Formula; Symmetry; Case; Theory; Remark; Result
TaNiP; Pnma; electrons; r²SCAN + spin-orbit coupling; The undoped crystal's own electrons and holes change the coefficient by 10 μV/K or more up to 10²⁰ per cm³ at 300 K, up to 10²¹ at 600 K and up to 10²¹ at 900 K, and the second set's often at heavier doping and lower temperature too. Those values, of which some even have their sign reversed, hang on the overlap, and on giving electrons and holes the same relaxation time. r2SCAN can close a real gap. HSE06 gives these bands no gap; "highest power factor over relaxation time (300 K) 17 ×10¹⁰ W/(m K² s); highest power factor over relaxation time (600 K) 24 ×10¹⁰ W/(m K² s); highest power factor over relaxation time (900 K) 14 ×10¹⁰ W/(m K² s)"
PbSe₄Tl₂Zr; C2/c, monoclinic; p-type carriers; r²SCAN + spin-orbit coupling; The undoped crystal's own electrons and holes change the coefficient by 10 μV/K or more up to 10¹⁸ per cm³ at 900 K, and the second set's often at heavier doping and lower temperature too. Those values hang on the gap, and on giving electrons and holes the same relaxation time. r2SCAN usually makes a gap too narrow. HSE06 gives these bands a gap of 0.82 eV; "Seebeck coefficient at 600 K (doping 1e+18 per cm³) 439 μV/K; Seebeck coefficient at 600 K (doping 1e+19 per cm³) 248 μV/K; Seebeck coefficient at 600 K (doping 1e+20 per cm³) 95 μV/K"
KNaO₃Ti; C2/c, monoclinic; at 600 K; r2SCAN meta-GGA; -; "lattice thermal conductivity within one 100 nm grain (a) 1.6 W/(m K); lattice thermal conductivity within one 100 nm grain (b) 1.5 W/(m K); lattice thermal conductivity within one 100 nm grain (c) 3.1 W/(m K)"
Ca₂I₆Sn; P3̄1m, trigonal; -; r²SCAN+rVV10; -; "vibrational free energy (50 K) 15 meV/atom; vibrational free energy (100 K) 5 meV/atom; vibrational free energy (200 K) -29 meV/atom; vibrational free energy (298 K) -74 meV/atom; vibrational free energy (600 K) -260 meV/atom; vibrational free energy (1000 K) -565 meV/atom"
ZnAlPS; R3m; -; r2SCAN meta-GGA; -; "strongest infrared line 456 cm-1; strongest infrared line's intensity 724 km/mol; total infrared intensity 1630 km/mol; highest polar longitudinal frequency 498 cm-1"
Ca₂Cr₃O₈; P1̄, triclinic; at 300 K; r²SCAN+U; -; "lattice thermal conductivity (a) 11 W/(m K); lattice thermal conductivity (b) 10 W/(m K); lattice thermal conductivity (c) 9.0 W/(m K)"
Ba₂EuNbO₆; C2/c, monoclinic; at 300 K; r2SCAN meta-GGA; -; "median free path (heat carriers) 2.3 nm; median speed (heat carriers) 2.1 km/s; median lifetime (heat carriers) 1.4 ps"
MnOSe₆Y₄; P6₃mc, hexagonal; at 300 K; r2SCAN meta-GGA; -; "lattice thermal conductivity within one 100 nm grain (a) 0.52 W/(m K); lattice thermal conductivity within one 100 nm grain (b) 0.52 W/(m K); lattice thermal conductivity within one 100 nm grain (c) 0.73 W/(m K)"
OS₄Sr₅; I4, tetragonal; -; r²SCAN+rVV10; -; "spontaneous polarisation 7.8 μC/cm²; switching barrier upper bound 5.8 meV/atom; polar well depth upper bound 5.8 meV/atom; ideal switching field upper bound 7.2 MV/cm; non-polar reference's energy above the crystal 5.8 meV/atom"
SrGa2Se2S2; Cccm; -; r²SCAN and r²SCAN+rVV10; -; static dielectric constant 9
PbVO3Cl; Pnma; -; r²SCAN and r²SCAN+rVV10; -; "electronic permittivity 5.21; ionic permittivity 20.2; refractive index 2.28; birefringence 0.272; reflectance below the gap 0.153; electronic polarisability 13.0 Å³ per formula unit"
HfPt₄Sb₄Zr₂; I4̄2m, tetragonal; -; r2SCAN meta-GGA; -; "rms displacement along one axis at 298 K (Hf) 0.065 Å; rms displacement along one axis at 298 K (Zr) 0.065 Å; rms displacement along one axis at 298 K (Pt) 0.070 Å; rms displacement along one axis at 298 K (Sb) 0.071 Å"